{"compound": "trigonal NiV₂S₄", "space_group": "P3̄m1, trigonal", "method": "r2SCAN+rVV10", "ρ [g/cc]": 4.60, "E_hull (compound itself excluded from the hull) [meV/atom]": 133, "cohesive energy of the solid [eV atom⁻¹]": 4.79, "density of states at the Fermi energy [per eV per atom]": 0.37}
{"compound": "monoclinic Be₂GeSiN₄", "space_group": "Pc, monoclinic", "method": "r2SCAN", "E_form [eV atom⁻¹]": -1.1}